Computed values

Compound	System	Theory	Remark	Result
gaseous HfH3Cl	name: chlorotrihydridohafnium	ωB97X-D3(BJ)	-	energy of zero-point vibrations 0.512 eV; lowest harmonic wavenumber ν̃_min 354 cm⁻¹; ω_max (harmonic) 1798 cm⁻¹
gaseous Al(iPr)Cl2⁺	doublet, cation of: dichloro(isopropyl)aluminium	ωB97X-D3(BJ)	-	energy of zero-point vibrations 2.570 eV
gaseous ZrCl2(OMe)2⁺	doublet, cation of: dichlorodimethoxozirconium	ωB97X-D3(BJ)	-	energy of zero-point vibrations 2.250 eV
gaseous ScCl3(OH2)	name: aquatrichloroscandium	ωB97X-D3(BJ)	-	energy of zero-point vibrations 0.779 eV; lowest harmonic wavenumber ν̃_min 68 cm⁻¹; ω_max (harmonic) 3896 cm⁻¹
gaseous Sn(tBu)(NMe2)⁺	doublet, cation of: (tert-butyl)(dimethylamido)tin	ωB97X-D3(BJ)	-	energy of zero-point vibrations 5.514 eV
gaseous Si(OMe)⁺	singlet, cation of: methoxosilicon	ωB97X-D3(BJ)	-	energy of zero-point vibrations 1.165 eV; lowest harmonic wavenumber ν̃_min 185 cm⁻¹; ω_max (harmonic) 3225 cm⁻¹
gaseous MoClBr4	name: tetrabromochloromolybdenum	ωB97X-D3(BJ)	-	energy of zero-point vibrations 0.146 eV; lowest harmonic wavenumber ν̃_min 9 cm⁻¹; ω_max (harmonic) 486 cm⁻¹
gaseous In(OH)2	name: dihydroxoindium	ωB97X-D3(BJ)	-	energy of zero-point vibrations 0.689 eV; lowest harmonic wavenumber ν̃_min 136 cm⁻¹; ω_max (harmonic) 3888 cm⁻¹
gaseous Si(iBu)F2⁺	singlet, cation of: difluoro(isobutyl)silicon	ωB97X-D3(BJ)	-	energy of zero-point vibrations 3.517 eV
gaseous SH(NMe2)	name: (dimethylamido)hydridosulfur	ωB97X-D3(BJ)	-	energy of zero-point vibrations 2.517 eV
gaseous ZnEt2	name: diethylzinc (DEZ)	ωB97X-D3(BJ)	-	energy of zero-point vibrations 3.521 eV
gaseous In(acac)	name: (acetylacetonato)indium	ωB97X-D3(BJ)	-	energy of zero-point vibrations 3.060 eV
gaseous WF2(NH2)⁺	triplet, cation of: amidodifluorotungsten	ωB97X-D3(BJ)	a ground state's spin is unsure	energy of zero-point vibrations 0.815 eV; lowest harmonic wavenumber ν̃_min 55 cm⁻¹; ω_max (harmonic) 3576 cm⁻¹
gaseous SiF3(OMe)⁻	doublet, anion of: trifluoro(methoxy)silane	ωB97X-D3(BJ)	the ion is at best metastable	energy of zero-point vibrations 1.349 eV
gaseous Si(OEt)	name: ethoxosilicon	ωB97X-D3(BJ)	-	energy of zero-point vibrations 1.930 eV
gaseous MoCl2(PMe3)⁻	sextet, anion of: dichloro(trimethylphosphine)molybdenum	ωB97X-D3(BJ)	a ground state's spin is unsure	energy of zero-point vibrations 3.176 eV
gaseous W(NMe2)⁺	quintet, cation of: (dimethylamido)tungsten	ωB97X-D3(BJ)	-	energy of zero-point vibrations 2.243 eV
gaseous NiOI⁻	triplet, anion of: iodooxonickel	ωB97X-D3(BJ)	-	energy of zero-point vibrations 0.082 eV
gaseous acnac	name: the neutral radical of the 4-methylamino-3-penten-2-onato ligand	ωB97X-D3(BJ)	-	energy of zero-point vibrations 4.083 eV
gaseous SnMe(NMe2)	name: (dimethylamido)(methyl)tin	ωB97X-D3(BJ)	-	energy of zero-point vibrations 3.205 eV
gaseous TaCl3⁺	doublet, cation of: tantalum trichloride	ωB97X-D3(BJ)	-	energy of zero-point vibrations 0.104 eV
gaseous ZnMe(NSi2H6)	name: (disilylamido)(methyl)zinc	ωB97X-D3(BJ)	-	energy of zero-point vibrations 2.525 eV
gaseous Al(iPr)Cl2	name: dichloro(isopropyl)aluminium	ωB97X-D3(BJ)	-	energy of zero-point vibrations 2.642 eV
gaseous Ag(PMe3)⁺	singlet, cation of: (trimethylphosphine)silver	ωB97X-D3(BJ)	-	energy of zero-point vibrations 3.145 eV
gaseous AlH2(OH)	name: dihydrido(hydroxo)aluminium	ωB97X-D3(BJ)	-	energy of zero-point vibrations 0.731 eV; lowest harmonic wavenumber ν̃_min 442 cm⁻¹; ω_max (harmonic) 3965 cm⁻¹
gaseous TeOBr	name: bromooxotellurium	ωB97X-D3(BJ)	-	energy of zero-point vibrations 0.082 eV
gaseous Ga(PH3)⁺	singlet, cation of: (phosphine)gallium	ωB97X-D3(BJ)	-	energy of zero-point vibrations 0.711 eV; lowest harmonic wavenumber ν̃_min 180 cm⁻¹; ω_max (harmonic) 2532 cm⁻¹
gaseous Zr(OtBu)4⁻	doublet, anion of: tetrakis(tert-butoxo)zirconium	ωB97X-D3(BJ)	the ion is at best metastable	energy of zero-point vibrations 13.644 eV
gaseous TiF4(C2H4)	name: (ethylene)tetrafluorotitanium	ωB97X-D3(BJ)	-	energy of zero-point vibrations 1.719 eV
gaseous AlHF2⁻	doublet, anion of: difluorohydridoaluminium	ωB97X-D3(BJ)	-	energy of zero-point vibrations 0.279 eV
gaseous RuMe4⁻	doublet, anion of: tetramethylruthenium	ωB97X-D3(BJ)	-	energy of zero-point vibrations 3.776 eV
gaseous SO⁺	doublet, cation of: sulfur monoxide	ωB97X-D3(BJ)	-	energy of zero-point vibrations 0.089 eV; harmonic frequency 1441 cm⁻¹